DFT results

crystal & system & functional & remark & result \\
\hline
α-cristobalite SiO2(101) with 4.9 Si-H per nm² & etch step (*O)3SiH + HCl(g) → (*O)3SiCl + H2(g) (HCl replacing H), 1.63 nm² cell & RPBE//r²SCAN+rVV10 & r2SCAN+rVV10 missed its lab check on barriers & E(TS) − E(adsorbed reactants) 1.85 eV; transition-state energy relative to the separated reactants 1.92 eV; E(TS) − E(adsorbed products) 2.57 eV; ΔE_overall (maximum of later-state minus earlier-state energy, incl. desorption) 1.92 eV \\
otherwise H-passivated Si(001)-2×1 surface with non-rebonded SB steps & reaction AsH2* + H* → AsH* + H2(g) (elimination from an adsorbed fragment; the group's H leaves with the other site's H, and its As atom bonds to that site) at two neighbouring atoms of a step's edge (Si-AsH2 and Si-H), 4.73 nm² cell & HSE06-D3(BJ)//r²SCAN+rVV10 & not checked against measurements & ΔE‡ (from the start of the path) 2.04 eV; reverse activation barrier measured from the adsorbed final state 1.15 eV \\
Si(110) surface with all other surface sites capped by H & reaction SiH2Cl* → SiH* + HCl(g) (elimination from an adsorbed fragment; the group's Cl leaves with one of its own H atoms) at two bonded surface atoms (Ge-SiH2Cl and Ge-H), 1.25 nm² cell & RPBE//r²SCAN+rVV10 & not checked against measurements & activation energy barrier (Ea) 2.50 eV; reverse activation barrier measured from the adsorbed final state 0.14 eV; ΔE‡_overall, largest rise from any state to a subsequent one, desorption step included 2.50 eV \\
hydrogen-terminated Si(001)-2×1 surface with one carbon atom just beneath the reaction site & reaction SiCl2(g) + H* → SiHCl2* (insertion in a surface bond) at a surface Si atom, 2.36 nm² cell & RPBE//r²SCAN+rVV10 & not checked against measurements & surface reaction barrier from the adsorbed reactant, E_act 0.43 eV; transition-state energy relative to the separated reactants 0.81 eV; barrier for the reverse reaction 1.83 eV; overall energy barrier (largest rise from any state to a later one) 0.81 eV \\
a-HfO2 slab with 6.7 surface OH per nm² & reaction C4H12NSi* + H2O → C4H13NOSi + H* at a full inhibitor layer of bis(dimethylamino)dimethylsilane (bound by SiMe2(NMe2)2 + H* → SiC4H12N* + C2H7N; 1.7 per nm²), 1.19 nm² cell & HSE06-D3(BJ)//r²SCAN+rVV10 & r2SCAN+rVV10 missed its lab check on layers' densities and losses; one patch of a glass that a learned potential made; the saddle covers only part of the step & ETS − EIS, with the adsorbed state as initial state (IS) 1.57 eV; transition-state energy relative to the separated reactants 0.97 eV \\